| formula | case | functional | remark | result |
|---|---|---|---|---|
| amorphous Al2O3 with 7.2×10¹⁴ OH/cm² | reaction O-H* + MoO2Cl2 → O-MoO2Cl* + HCl at a full inhibitor layer of (dimethylamino)trimethylsilane (bound by SiMe3(NMe2) + H* → SiC3H9* + C2H7N; 2.7 per nm²), supercell area of 1.11 nm² | r2SCAN+rVV10 | one patch of a glass that a learned potential made; the slab has a lower form | reacting H···Cl separation at the transition state 1.50 Å; reacting Mo···O separation at the transition state 1.88 Å; reacting O···H separation at the transition state 1.31 Å; reacting Mo···Cl separation at the transition state 3.35 Å |
| gas-phase reaction CHI3 → CHI2 + I | - | a collision-limit estimate on ωB97M-V//PBE0-D3(BJ) | not checked against measurements | maximum possible log10 k∞ at 200 °C, k∞ in s⁻¹ -2.3; maximum possible log10 k∞ at 300 °C, k∞ in s⁻¹ 1.1; maximum possible log10 k∞ at 400 °C, k∞ in s⁻¹ 3.5 |
| adsorbed SiH4 + adsorbed Br → adsorbed SiH3 + adsorbed HBr on Si-terminated tetragonal MoSi2(112) | - | harmonic transition-state theory on optB88-vdW//rev-vdW-DF2 | the same calculation in rev-vdW-DF2 missed its lab check on barriers | log₁₀(k1/s⁻¹), forward step, per site with θ = 1 for each adsorbed reactant, T = 200 °C -3.0; log₁₀(k1/s⁻¹), forward step, per site with θ = 1 for each adsorbed reactant, T = 300 °C -0.5; log₁₀(k1/s⁻¹), forward step, per site with θ = 1 for each adsorbed reactant, T = 400 °C 1.2; log10 of the reverse rate constant in s⁻¹ at 300 °C, per site at unit coverages 6.3 |
| gas-phase reaction In(OtBu) → In(OH) + Me2C=CH2 | - | CCSD(T)//PBE0-D3(BJ) | not checked against measurements | reaction enthalpy at 298 K 59.5 kJ mol⁻¹ |
| reaction Ru(acac)3(g) + 3/2 CH3OH(g) → Ru(s) + 6 C2H4(g) + 3 CO2(g) + 3/2 HCHO(g) | acac: acetylacetonate | rev-vdW-DF2 | this method missed its lab check, putting depositions too far uphill | reaction energy without zero-point or thermal corrections 4.76 eV; reaction Gibbs energy at 200 °C with all gaseous species at partial pressures of 1 bar -1.80 eV; reaction Gibbs energy at 300 °C with all gaseous species at partial pressures of 1 bar -3.02 eV; reaction Gibbs energy at 400 °C with all gaseous species at partial pressures of 1 bar -4.23 eV |
| iPrOH adsorbed on bare RuAl(110) | molecularly adsorbed at 1.00 per nm² | rev-vdW-DF2 | the same calculation in r2SCAN+rVV10 missed its lab check | electronic adsorption energy ΔE_ads, exothermic negative -0.87 eV |
| baddeleyite-type HfO2 | aluminum replacing hafnium, charge +1, spin 1, about C1 symmetry, nucleus: O with 3 Hf at 2.14 to 2.20 Å, 2.6 Å from the atom with the most spin | r2SCAN on HSE06 geometries | a lower, rearranged state exists; in a test radical the isotropic part was over 25% off the all-electron value | ¹⁷O hyperfine coupling (Axx + Ayy + Azz)/3 -43.4 MHz; ¹⁷O axial hyperfine parameter b with A∥ = a + 2b -52.7 MHz |
| amorphous indium zinc oxide with an atomic In:Zn ratio of 1:2 | Zn atom (bonded to 5 O; 2.96 Å from the defect) at interstitial H (charge -1; as a hydroxyl; nearest metals Zn at 2.4 Å, In at 2.4 Å, In at 2.8 Å, Zn at 3.0 Å and In at 3.0 Å) | r2SCAN | not checked against measurements; a learned potential made the glass; it may ionize in a larger cell; metals trap two of the electrons, and in HSE06 such forms are almost never as stable as charge +1; without the cell's charged background, about 0.2 eV higher per unit of positive charge; with the core hole its sign may differ | Zn 1s binding energy shift in the initial-state approximation, relative to the Zn mean in the pristine film -0.59 eV; initial-state Zn 1s core-level binding energy shift relative to the same atom in the defect-free structure 0.11 eV |
| isolated neutral Si–V diatomic system | different orbitals for different spins, lowest state found | scalar-relativistic r2SCAN | - | Nα − Nβ at R = 0.15 Å 1; Nα − Nβ at R = 0.2 Å 1; Nα − Nβ at R = 0.25 Å 1; Nα − Nβ at R = 0.3 Å 3; Nα − Nβ at R = 0.35 Å 3; Nα − Nβ at R = 0.4 Å 1 |
| CH3CH2NHCH3/Rh(111) | - | rev-vdW-DF2 | - | change in zero-point vibrational energy (ZPVE) upon adsorption 0.04 eV; adsorbate net charge from Bader charge analysis 0.17 e; work function shift on adsorption at 1 adsorbate per 1.01 nm² -1.21 eV; wavenumber of the stiffest harmonic adsorbate mode 3269 1/cm |
| aqueous oxidation of the Si-C bond of Si(OH)3-CH3 (a cluster model of a low-k organosilicate) by peracetic acid | 1 M etchant, +3 explicit H2O, multi-step oxidation | B3LYP-D4/C-PCM | this method missed its lab check | Gibbs free energy rise ΔG (25 °C, between the two barrier-defining points of ωB97M-V) 133.9 kJ mol⁻¹ |
| GaN | ruthenium replacing gallium, spin magnetic moments of 0 and 1 μB in charge states +1 and 0, respectively | HISS | - | configuration coordinate displacement ΔQ for the +1/0 transition 1.49 amu^½ Å; peak atomic displacement for the +1/0 charge-state pair 0.14 Å |